HSE12s run on Mg6ZnAl in P-6m2, #187 finished: mean density of states in a window of roughly ±0.4 eV centred on EF = 0.330 states/eV per atom
LDA run on Fe6CoPt2Ni in P4mm, #99 finished: mean density of states in a window of roughly ±0.4 eV centred on EF = 1.082 states/eV per atom, near-EF spin polarization = -29.81 %, maximum atom-resolved spin moment = 2.791 μB
BEEF-vdW run on Fe3Al in Fm-3m, #225, O_i^{0} center, supercell of 32 atoms finished: mean density of states in a window of roughly ±0.4 eV centred on EF = 0.863 states/eV per atom, near-EF spin polarization = -41.70 %, cell spin magnetic moment = 50.49 μB, maximum atom-resolved spin moment = 2.451 μB
HSE run on Sr3TaTi2O9 in P-3m1, #164, V_O^{0} center (next to 2 Ti), supercell of 30 atoms finished: mean density of states in a window of roughly ±0.4 eV centred on EF = 0.204 states/eV per atom
v2-sregTM run on Ti8Ru3Pd in P4/mmm, #123 finished: mean density of states in a window of roughly ±0.4 eV centred on EF = 0.913 states/eV per atom
r²SCAN+rVV10 run on Mn2Fe3PtNi2 in Pm, #6, Fe_Pt^{0} center, supercell of 32 atoms finished: mean density of states in a window of roughly ±0.4 eV centred on EF = 0.652 states/eV per atom, near-EF spin polarization = -52.34 %, cell spin magnetic moment = 74.88 μB, maximum atom-resolved spin moment = 3.734 μB
HSE run on GeSbTe3, Se substituting for Sb in a sheet, 1 in 8 finished: mean density of states in a window of roughly ±0.4 eV centred on EF = 0.381 states/eV per atom
GGA-PBEsol run on YRu2CP in C2/c, #15, Ca_Y center, sublattice concentration 1/6 finished: mean density of states in a window of roughly ±0.4 eV centred on EF = 0.384 states/eV per atom